Simulation summary

Crystal, Space group, Method, Remark, Result
Ag5S3, P-1, r2SCAN+rVV10, -, formation energy -0.1 eV per atom
SmBe2ScS5, Cm, r2SCAN+rVV10, 4f levels left out, calculated least direct gap 0.12 eV
Tl2YCuSe3, P63/mmc, r2SCAN+rVV10, -, density 7.21 g/cm³; energy above competing phases 10 meV/atom; cohesive energy 4.08 eV/atom
ErFe3N4, P3121, r2SCAN, -, volume 12 Å³ per atom